Computed values

BeMgP4Sn2 (#82) / PBEsol / bulk modulus 69 GPa
AlCoCuTa (#99) / PBEsol / bulk modulus 188 GPa
Ni3Pd (#12) / r²SCAN / bulk modulus 192 GPa
chalcopyrite copper gallium diselenide / r²SCAN / bulk modulus 70 GPa [experiment: bulk modulus 71 GPa (chalcopyrite)]
AgGaHg2Se4 (#121) / r²SCAN / bulk modulus 54 GPa
AlHf2N (#166) / PBEsol / bulk modulus 158 GPa
LaAl2C2 (P-3m1) / MACE-MPA-0 (machine-learned potential) / bulk modulus 137 GPa
LiSrP (Pnma) / r²SCAN / bulk modulus 45 GPa